According to r²SCAN on r²SCAN+rVV10 geometries, a surface Ti atom (bonded to 5 O, and to O of the adsorbate; 1.6 Å below the adsorbate-free surface's top heavy atom) beside intact adsorbed H2O2 on TiO2(001) (anatase, hydroxylated, terminal OH at 4.7 nm⁻²) (coverage 0.78 per nm²) (remark: the real surface's full reconstruction is left out) has a Bader charge of Ti (ground state) of 2.32 e and a Bader charge of Ti (with the core hole, counting its charge) of 2.12 e.
At the r²SCAN on r²SCAN+rVV10 geometries level, a Ti atom (in Br3Ti; bonded to 3 Br, and to O and 2 Ru of the surface) of reacted TiBr4 (split into Br3Ti (on O and Ru) and Br (on Ru)) on Ru(0001), with a quarter layer of O in hcp hollows (2×2) (coverage 0.99 per nm²) (remark: other products may be lower) shows a Bader charge of Ti (ground state) of 1.82 e, a Bader charge of Ti (with the core hole, counting its charge) of 1.47 e and an adsorbate's gain of Bader electrons with the core hole (which overstates the charge transfer) of 1.20.